formula	functional	remark	result
beta-GaO(OH)	r²SCAN	-	shallow-donor binding energy in the hydrogenic effective-mass approximation 38.82 meV; orbit radius of a donor electron in the hydrogenic model 15.6 angstrom; static relative permittivity εr screening a point charge 11.8
GaN: GaN with 1 Si added and 2 Ga removed, in charge state −2, structure 5b4d4b	our DFT code (PBEsol)	-	energy referenced to the starting point -0.55 eV
WSe2, doped with 10^19.8 cm⁻³ Nb, grown at 600 °C with anion share 0.1	HSE06 defect energies in mass action	-	log10 of the p-type carrier density in 1/cm³ 19.00; supersaturation in energy terms -0.286 eV
cubic BN, doped with 10^19.78 cm⁻³ Be, grown at 900 °C with anion share 0.5 and 10^−1 bar of hydrogen, annealed at 700 °C	VASP (PBEsol)	hydrogen from H2 or its compound with the anion, whichever gives it the lower chemical potential	acceptor level measured from the valence-band edge 0.174 eV